Calculations on Hf₃SnN (Cmcm) with LDA yield a magnetic moment of 0.00 μB/atom. With r2SCAN, we obtain for Ti₂MoC₃ (Pnma) a magnetic moment of 0.00 μB/atom.